Computed values

We ran LDA on L12 MnPd3 (Pm-3m) (remark: doubtful) and found that its ⟨v_F⟩ is 2.686 10⁵ m/s.
We ran HSE06 on orthorhombic ordered InAs0.4Sb0.6(010) (Imm2) (film 11.2 angstroms in thickness) and found that its valence band maximum below the vacuum level is 5.04 eV.
We ran r²SCAN+SOC on silicon-site germanium (Ge_Si) in tetragonal YMo2Si2C (P4/mmm) (substituted fraction x = 1/16) and found that its mean density of states in a window of roughly ±0.4 eV centred on E_F is 0.490 states/eV per atom.
When arsenic-site tellurium (Te_As) (site 1 of 3) in monoclinic In5Ga3As3Sb5 (Cm) (substituted fraction x = 1/6) is calculated with HSE06, the theoretical E_gap (HOMO-LUMO) is 0.000 eV.
When tetragonal Co4PdAl5(110) (P4/mmm) (film 6.0 angstroms in thickness) is calculated with HISS, the magnetic moment is 0.58 μ_B/atom.
When monoclinic ordered Hg0.6Zn0.4Te(100) (C2) (film 20.0 angstroms in thickness) is calculated with HSE06, the theoretical smallest direct gap is 1.350 eV.
When Au3Ag2In2 (C2/m) is calculated with SOGGA, the mean density of states in a window of roughly ±0.2 eV centred on E_F is 0.314 states/eV per atom.
When tetragonal Sr2YRh4Sb3 (P-4m2) is calculated with r2SCAN (remark: doubtful: the average over energy may be far from the value at the Fermi level itself, and can even change the other way), the mean density of states in a window of roughly ±0.4 eV centred on E_F is 0.618 states/eV per atom.
We ran PBEsol on a neutral Pd vacancy (10-fold site) in MgPd5Bi (P4/mmm) (28-atom cell, from the pure elements) and found that its defect formation energy is 1.17 eV.
We ran LDA on the (001) surface of rock-salt YS (Fm-3m) (8.2 Å film) (remark: doubtful) and found that its vacuum work function is 2.57 eV.
We ran optPBE-vdW on a neutral bismuth self-interstitial (Bi_i) in cubic Ba3Bi4O12 (Im-3) (38 atoms per supercell) and found that its mean density of states in a window of roughly ±0.4 eV centred on E_F is 0.085 states/eV per atom.
We ran PET-MAD-S 1.6 (machine-learned potential) on monoclinic ordered In0.6Al0.4P (Cm) (remark: without LO-TO splitting) and found that its highest-frequency Γ mode without LO–TO splitting is 421 cm-1.
When Rh4Ge3Si (Pm) is calculated with r2SCAN, the mean density of states in a window of roughly ±0.4 eV centred on E_F is 0.422 states/eV per atom.
When a neutral Co-on-Mo antisite in TaMoCo4 (C2/m) (36-atom cell, from the pure elements) is calculated with r²SCAN+rVV10 (remark: doubtful: it includes the strain energy of another functional's geometry), the defect formation energy is 0.46 eV.
When rhombohedral SnSi3C(11-20) (R3m) (film 7.4 angstroms in thickness) is calculated with PET-OMat-S (machine-learned potential), the γ_surf is 0.75 J/m2.
When gallium-site aluminum (Al_Ga) (site 2 of 5) in triclinic Rh3Ga5 (P-1) (substituted fraction x = 1/20) is calculated with r2SCAN, the unit-cell parameter a is 4.964 Å, the cell parameter along the b axis is 6.649 Å, the cell length c is 7.889 Å, the mean distance between the dopant and its 7 nearest neighbours is 2.573 Å and the change in cell volume per atom is -0.149 %.
We ran PBEsol on cubic CrCo7 (Fm-3m) (remark: doubtful) and found that its mean density of states in a window of roughly ±0.4 eV centred on E_F is 1.317 states/eV per atom, its degree of spin polarisation around E_F is -37.61 % and its largest local magnetic moment (spin contribution) is 1.605 μ_B.
When hexagonal ZrNi3Ge2 (P6_3/mmc) is calculated with r²SCAN+SOC, the mean density of states in a window of roughly ±0.4 eV centred on E_F is 0.602 states/eV per atom.
When tetragonal TiBi4(100) (P4/mcc) (film 13.9 angstroms in thickness) is calculated with PBEsol, the mean nearest-neighbour distance is 2.934 Å, the vertical distance between the film's topmost and bottommost nuclei is 11.42 Å and the minimum interatomic distance is 2.906 Å.
We ran r2SCAN on Ta5Bi (P2/m) and found that its unit-cell parameter a is 4.653 Å, its cell parameter along the b axis is 3.547 Å, its cell length c is 7.193 Å, its theoretical density is 16.30 g cm⁻³, its mean nearest-neighbour distance is 2.861 Å and its Bi–neighbour distance averaged over the 14 closest atoms is 3.122 Å.
When Ag substituting for Ca in rock-salt CaO (Fm-3m) (1 in 27) is calculated with vdW-DF-cx, the total magnetic moment per cell is 0.999 μ_B and the largest local magnetic moment (spin contribution) is 0.309 μ_B.
When zinc-site gallium (Ga_Zn) (site 1 of 3) in orthorhombic Sr4Zn3Si (Pmm2) (substituted fraction x = 1/12) is calculated with PBEsol, the substitution energy E_sub is -0.48 eV.
We ran PET-OMat-S (machine-learned potential) on a neutral indium-site vacancy (V_In) (site 1 of 2) in tetragonal Pt12PdIn3 (P4/mmm) (relative to the pure elements, supercell of 32 atoms) and found that its defect formation energy is 2.55 eV.
When a neutral Zr vacancy (site 3 of 4) in Hf3Zr4TiN8 (Cm) (48-atom cell, from the pure elements) is calculated with r²SCAN+SOC (remark: doubtful: it includes the strain energy of another functional's geometry), the defect formation energy is 2.45 eV.
We ran r2SCAN on monoclinic Sr2O5I(100) (C2) (film 4.5 angstroms in thickness) and found that its vacuum work function is 2.85 eV.
When the (11-20) surface of Ga2Al2NP3 (R3m) (5.5 Å film) is calculated with HSE06, the γ_surf is 0.73 J/m2.
We ran HSE06 on tetragonal Zr4FeGa(110) (P4/mcc) (film 4.6 angstroms in thickness) and found that its mean density of states in a window of roughly ±0.2 eV centred on E_F is 0.870 states/eV per atom.
When a neutral cobalt-site vacancy (V_Co) (next to 6 Co, 2 Ru and 4 Ta) in tetragonal Ta2Ru3Co3 (P4mm) (relative to the pure elements, supercell of 32 atoms) is calculated with PBEsol, the defect formation energy is 2.32 eV.
We ran PBEsol on orthorhombic Cu2ZnO3(100) (Pmmn) (film 5.9 angstroms in thickness) and found that its mean density of states in a window of roughly ±0.2 eV centred on E_F is 0.776 states/eV per atom.
We ran r2SCAN on a neutral Bi vacancy in ScPb2BiO6 (P21/c) (40-atom cell, from the pure elements) and found that its defect formation energy is 5.88 eV.
When a neutral antimony-on-indium antisite defect (Sb_In) (next to 3 P and 1 Sb) in orthorhombic In5AlP4Sb2 (Pmm2) (relative to the pure elements, supercell of 24 atoms) is calculated with PET-OMat-S (machine-learned potential), the defect formation energy is 1.52 eV.
When tetragonal RbLiSe (P4/nmm) is calculated with HSE06, the theoretical maximum gap around the Fermi energy is 3.444 eV and the theoretical E_gap (HOMO-LUMO) is 3.444 eV.